Calculated properties

With LAK on r²SCAN geometries, we obtain for a Ga atom (bonded to 4 O at 1.81 to 1.89 Å) (the lower in coupling of 2 such) in indium gallium oxide (amorphous, 1 In per 5 Ga) (undefected host, quenched structure no. 4) (remark: such values missed their lab check; a learned potential made the glass) a C_Q(⁷¹Ga) of 17.6 MHz. Calculations on a Ga atom (bonded to 4 O; 3.31 Å from the defect) at an O vacancy holding one H (charge -1; as H on metal; the missing O was bonded to 1 In and 2 Zn; nearest metals Zn at 1.8 Å, In at 1.9 Å, Zn at 1.9 Å, In at 3.1 Å and Ga at 3.5 Å) in non-crystalline In–Ga–Zn oxide with [In]:[Ga]:[Zn] = 3:1:2 with LAK on r²SCAN geometries (remark: such values missed their lab check; a learned potential made the glass; it may ionize in a larger cell; metals trap two of the electrons, and in HSE06 such forms are almost never as stable as charge +1) yield a C_Q(⁷¹Ga) of 18.9 MHz. With HSE06 on r²SCAN geometries, we obtain for a Ga atom (bonded to 6 O; 3.48 Å from the defect) at interstitial H (charge -1; as H on metal; nearest metals In at 1.8 Å, In at 2.1 Å, In at 3.1 Å, Ga at 3.3 Å and Ga at 3.3 Å) in indium gallium oxide (amorphous, 1 In per 1 Ga) (remark: such values missed their lab check; a learned potential made the glass; usually not the lowest form at this charge; includes a lasting rearrangement of the glass) a C_Q(⁷¹Ga) of -16.9 MHz. Calculations on a Ga atom (bonded to 5 O; to 4 O without the defect; 2.91 Å from the defect) at an O vacancy (charge +2; the missing O was bonded to 2 Ga and 1 Zn; nearest metals Zn at 2.2 Å, Ga at 2.9 Å, Ga at 3.4 Å, Ga at 3.4 Å and Zn at 3.4 Å) in gallium zinc oxide (amorphous, 2 Ga per 1 Zn) with r²SCAN (remark: such values missed their lab check; a learned potential made the glass; includes a lasting rearrangement of the glass) yield a C_Q(⁷¹Ga) of 23.9 MHz and an EFG asymmetry parameter η of 0.50. Calculations on a Ga atom (bonded to 4 O; 3.81 Å from the defect) at interstitial H (charge +1; as a hydroxyl; nearest metals Ga at 2.4 Å, In at 2.5 Å, Ga at 2.5 Å, Ga at 2.8 Å and Ga at 3.0 Å) in non-crystalline In–Ga–Zn oxide with [In]:[Ga]:[Zn] = 2:3:1 with HSE06 on r²SCAN geometries (remark: such values missed their lab check; a learned potential made the glass; includes a lasting rearrangement of the glass) yield a C_Q(⁷¹Ga) of -12.8 MHz. With LAK on r²SCAN geometries, we obtain for a Ga atom (bonded to 4 O at 1.82 to 1.89 Å) (the higher in coupling of 2 such) in gallium zinc oxide (amorphous, 1 Ga per 1 Zn) (undefected host, quenched structure no. 6) (remark: such values missed their lab check; a learned potential made the glass) a C_Q(⁷¹Ga) of 15.7 MHz. With r²SCAN, we obtain for a Ga atom (bonded to 4 O; to 5 O without the defect; 2.29 Å from the defect) at an O vacancy holding one H (charge -1; as H on metal; the missing O was bonded to 1 In and 3 Ga; nearest metals Ga at 1.4 Å, Ga at 2.0 Å, Ga at 2.3 Å, In at 3.1 Å and Ga at 3.3 Å) in indium gallium oxide (amorphous, 1 In per 2 Ga) (remark: such values missed their lab check; a learned potential made the glass; metals trap two of the electrons, and in HSE06 such forms are almost never as stable as charge +1) a C_Q(⁷¹Ga) of 27.2 MHz and an EFG asymmetry parameter η of 0.41. With r²SCAN, we obtain for a Ga atom (bonded to 4 O; 3.69 Å from the defect) at an O vacancy holding two H (charge +2; as one H on metal and a hydroxyl; the missing O was bonded to 1 In, 1 Ga and 2 Zn; nearest metals Zn at 2.0 Å, Zn at 2.0 Å, In at 2.2 Å, Ga at 2.4 Å and Zn at 3.4 Å) in non-crystalline In–Ga–Zn oxide with [In]:[Ga]:[Zn] = 1:1:2 (remark: such values missed their lab check; a learned potential made the glass) a C_Q(⁷¹Ga) of 11.8 MHz and an EFG asymmetry parameter η of 0.76. With r²SCAN, we obtain for a Ga atom (bonded to 5 O; 2.66 Å from the defect) at an O vacancy with one H 3.6 Å away (charge -1; as H on metal; the missing O was bonded to 1 In, 2 Ga and 1 Zn; the metals nearest to the vacant site are Ga at 1.3 Å, In at 1.7 Å, Zn at 2.7 Å, Ga at 3.1 Å and Zn at 3.3 Å) in amorphous In-Ga-Zn oxide (In:Ga:Zn = 2:1:3) (remark: such values missed their lab check; a learned potential made the glass; metals trap two of the electrons, and in HSE06 such forms are almost never as stable as charge +1) a C_Q(⁷¹Ga) of 25.2 MHz and an EFG asymmetry parameter η of 0.29. With r²SCAN, we obtain for a Ga atom (bonded to 4 O; 3.20 Å from the defect) at interstitial H (charge -1; as H on metal; nearest metals Ga at 1.6 Å, Ga at 2.3 Å, Ga at 2.6 Å, Ga at 3.0 Å and Ga at 3.2 Å) in amorphous Ga-Zn oxide (Ga:Zn = 5:1) (remark: such values missed their lab check; a learned potential made the glass; usually not the lowest form at this charge) a C_Q(⁷¹Ga) of 20.3 MHz and an EFG asymmetry parameter η of 0.73. With LAK on r²SCAN geometries, we obtain for a Ga atom (bonded to 4 O at 1.80 to 1.87 Å) in amorphous Ga2O3 (defect-free, quenched sample 7) (remark: such values missed their lab check; a learned potential made the glass) a C_Q(⁷¹Ga) of 15.2 MHz. With r²SCAN, we obtain for a Ga atom (bonded to 4 O; 3.83 Å from the defect) at an O vacancy with one H 4.2 Å away (charge -1; as H on metal; the missing O was bonded to 4 Zn; the metals nearest to the vacant site are Zn at 1.5 Å, Zn at 1.7 Å, In at 2.1 Å, Zn at 2.7 Å and Zn at 3.3 Å) in non-crystalline In–Ga–Zn oxide with [In]:[Ga]:[Zn] = 1:1:4 (remark: such values missed their lab check; a learned potential made the glass; it may ionize in a larger cell; metals trap two of the electrons, and in HSE06 such forms are almost never as stable as charge +1) a C_Q(⁷¹Ga) of -14.3 MHz and an EFG asymmetry parameter η of 0.77. Calculations on a Ga atom (bonded to 4 O at 1.77 to 1.91 Å) in amorphous Ga-Zn oxide (Ga:Zn = 1:2) (defect-free, quenched sample 5) with LAK on r²SCAN geometries (remark: such values missed their lab check; a learned potential made the glass) yield a C_Q(⁷¹Ga) of -21.1 MHz. Calculations on a Ga atom (bonded to 4 O at 1.81 to 1.88 Å) in amorphous In-Ga-Zn oxide (In:Ga:Zn = 1:4:1) (defect-free, quenched sample 3) with r²SCAN with semicore states (remark: such values missed their lab check; a learned potential made the glass; the sign means little, as η is near 1) yield a C_Q(⁷¹Ga) of 17.1 MHz. Calculations on a Ga atom (bonded to 4 O; 3.33 Å from the defect) at an O vacancy (charge +2; the missing O was bonded to 2 Ga and 1 Zn; nearest metals Ga at 2.1 Å, Zn at 2.6 Å, Zn at 3.0 Å, Ga at 3.3 Å and Zn at 3.4 Å) in amorphous Ga-Zn oxide (Ga:Zn = 1:5) with LAK on r²SCAN geometries (remark: such values missed their lab check; a learned potential made the glass) yield a C_Q(⁷¹Ga) of 13.1 MHz. Calculations on a Ga atom (bonded to 4 O; 3.86 Å from the defect) at an O vacancy holding one H (charge +1; as H on metal; the missing O was bonded to 3 In; nearest metals In at 2.1 Å, In at 2.2 Å, In at 2.9 Å, In at 3.7 Å and In at 3.7 Å) in non-crystalline In–Ga–Zn oxide with [In]:[Ga]:[Zn] = 4:1:1 with LAK on r²SCAN geometries (remark: such values missed their lab check; a learned potential made the glass) yield a C_Q(⁷¹Ga) of 21.9 MHz. With r²SCAN with semicore states, we obtain for a Ga atom (bonded to 4 O at 1.80 to 1.92 Å) in amorphous InGaZnO4 (cooled at 3 K/ps) (defect-free, quenched sample 6) (remark: such values missed their lab check; a learned potential made the glass) a C_Q(⁷¹Ga) of -25.3 MHz. Calculations on a Ga atom (bonded to 4 O at 1.81 to 1.88 Å) in amorphous In-Ga-Zn oxide (In:Ga:Zn = 3:1:1) (defect-free, quenched sample 8) with LAK on r²SCAN geometries (remark: such values missed their lab check; a learned potential made the glass) yield a C_Q(⁷¹Ga) of -14.3 MHz. With r²SCAN, we obtain for a Ga atom (bonded to 4 O; 3.34 Å from the defect) at an O vacancy (charge 0; the missing O was bonded to 1 Ga and 3 Zn; nearest metals Zn at 1.4 Å, Ga at 1.6 Å, Zn at 2.4 Å, Zn at 2.6 Å and Zn at 3.3 Å) in non-crystalline In–Ga–Zn oxide with [In]:[Ga]:[Zn] = 1:3:6 (remark: such values missed their lab check; a learned potential made the glass; includes a lasting rearrangement of the glass) a C_Q(⁷¹Ga) of 15.9 MHz and an EFG asymmetry parameter η of 0.69. Calculations on a Ga atom (bonded to 5 O; 2.54 Å from the defect) at interstitial H (charge -1; as a hydroxyl; nearest metals Ga at 2.5 Å, In at 2.6 Å, In at 2.7 Å, Ga at 2.8 Å and In at 3.5 Å) in indium gallium oxide (amorphous, 2 In per 1 Ga) with HSE06 on r²SCAN geometries (remark: such values missed their lab check; a learned potential made the glass; it may ionize in a larger cell; metals trap two of the electrons, and in HSE06 such forms are almost never as stable as charge +1) yield a C_Q(⁷¹Ga) of -12.8 MHz. With r²SCAN, we obtain for a Ga atom (bonded to 4 O; 3.67 Å from the defect) at interstitial H (charge -1; as H on metal; nearest metals Ga at 1.7 Å, In at 2.0 Å, Ga at 2.6 Å, In at 3.6 Å and Ga at 3.7 Å) in indium gallium oxide (amorphous, 3 In per 1 Ga) (remark: such values missed their lab check; a learned potential made the glass; usually not the lowest form at this charge) a C_Q(⁷¹Ga) of -20.2 MHz and an EFG asymmetry parameter η of 0.59. With LAK on r²SCAN geometries, we obtain for a Ga atom (with a share of the trapped electrons; neighbours O at 1.92, 1.94 and 1.96 Å; nearest metal In at 2.70 Å; 2.84 Å from the defect) at an O vacancy holding one H (charge -1; as H on metal; the missing O was bonded to 1 In and 2 Ga; nearest metals Ga at 1.8 Å, In at 2.4 Å, Ga at 2.8 Å, In at 3.4 Å and Ga at 3.5 Å) in non-crystalline In–Ga–Zn oxide with [In]:[Ga]:[Zn] = 3:2:1 (remark: such values missed their lab check; a learned potential made the glass; it may ionize in a larger cell; metals trap two of the electrons, and in HSE06 such forms are almost never as stable as charge +1) a C_Q(⁷¹Ga) of -19.3 MHz and an EFG asymmetry parameter η of 0.86. Calculations on a Ga atom (bonded to 5 O; 3.76 Å from the defect) at an O vacancy (charge 0; the missing O was bonded to 1 In and 2 Ga; nearest metals Ga at 1.4 Å, Ga at 1.5 Å, In at 3.3 Å, In at 3.4 Å and Ga at 3.5 Å) in amorphous In-Ga-Zn oxide (In:Ga:Zn = 1:2:1) with LAK on r²SCAN geometries (remark: such values missed their lab check; a learned potential made the glass; includes a lasting rearrangement of the glass; the sign means little, as η is near 1) yield a C_Q(⁷¹Ga) of -23.1 MHz.